Computed values

With r2SCAN+rVV10, we obtain for a single Ag adatom at a close-packed step of Au(100) (remark: this method missed its lab check on barriers) a hop barrier on the terrace at the top of the step of 0.581 eV, a step-edge diffusion barrier (hopping along the step's foot) of 0.359 eV, a step-edge crossing barrier for a downward hop, referenced to the adatom at the upper edge of 0.777 eV, an E_ES (hopping), descent saddle relative to terrace saddle of 0.204 eV, an interlayer diffusion barrier by the exchange (push-out) mechanism, from the upper step edge of 0.562 eV and an Ehrlich-Schwoebel (ES) barrier, exchange mechanism, as descent saddle minus terrace saddle of -0.011 eV.

Calculations on an isolated Au adatom at the B-type step (triangular microfacet) on Ag(111) with r2SCAN+rVV10 (remark: this method missed its lab check on barriers) yield a hop barrier on the terrace at the top of the step of 0.071 eV, a step-edge diffusion barrier (hopping along the step's foot) of 0.422 eV, a step-edge crossing barrier for a downward hop, referenced to the adatom at the upper edge of 0.396 eV, an E_ES (hopping), descent saddle relative to terrace saddle of 0.290 eV, an interlayer diffusion barrier by the exchange (push-out) mechanism, from the upper step edge of 0.126 eV and an Ehrlich-Schwoebel (ES) barrier, exchange mechanism, as descent saddle minus terrace saddle of 0.020 eV.

With RPBE, we obtain for the Mn monomer at an A step (square microfacet) on Re(0001) (remark: the same calculation in r2SCAN+rVV10 missed its lab check on barriers; functionals disagree on its spin) a hop barrier on the terrace at the top of the step of 0.033 eV, a step-edge diffusion barrier (hopping along the step's foot) of 0.457 eV, a step-edge crossing barrier for a downward hop, referenced to the adatom at the upper edge of 0.306 eV, an E_ES (hopping), descent saddle relative to terrace saddle of 0.360 eV, an interlayer diffusion barrier by the exchange (push-out) mechanism, from the upper step edge of 0.747 eV and an Ehrlich-Schwoebel (ES) barrier, exchange mechanism, as descent saddle minus terrace saddle of 0.801 eV.

Calculations on the Sb monomer at an A step (square microfacet) on Os(0001) with RPBE (remark: the same calculation in r2SCAN+rVV10 missed its lab check on barriers) yield a hop barrier on the terrace at the top of the step of 0.214 eV, a step-edge diffusion barrier (hopping along the step's foot) of 0.659 eV, a step-edge crossing barrier for a downward hop, referenced to the adatom at the upper edge of 0.133 eV and an E_ES (hopping), descent saddle relative to terrace saddle of -0.161 eV.